AsBa2F2SbZn2 [P4mm, #99]
functional: DFT (LDA)
remark: doubtful: the smearing may have much effect on the result
lowest optical phonon at the zone centre (negative if imaginary): 45.20 cm⁻¹

Cd2Cu [I4/mmm, #139]
functional: SevenNet-l3i5 (machine-learned potential)
remark: doubtful: it relaxed to a cell whose proportions differ from the given one's by over 8%
volume: 18.2 Å³/atom

Cd2MgS3 [P3m1, #156], -1% biaxial strain in the (0001) plane
functional: HISS
theoretical band gap: 2.97 eV

Ag2CuSbTe4 [I-42m, #121], +2% uniaxial strain along [100]
functional: DFT (PBEsol)
density of states within about 0.2 eV of the Fermi level: 0.444 states/eV per atom
energy relative to the unstrained cell: 0.882 meV/atom
uniaxial stress, positive in tension: 0.478 GPa

Co2Gd2Ge3Si3 [C2, #5]
functional: DFT (r2SCAN)
bulk modulus: 117 GPa

C2N2Nb3Zr [P4/mmm, #123]
functional: r2SCAN-L
volume: 11.4 Å³/atom

cotunnite HfO2 [Pnma], +2.4% biaxial strain in the (001) plane, other dimensions held
functional: DFT (r2SCAN)
energy relative to the unstrained cell: 19.59 meV/atom
mean in-plane stress, positive in tension: 12.39 GPa

alpha-RbN3 [I4/mcm]
functional: DFT (LDA)
theoretical band gap: 4.16 eV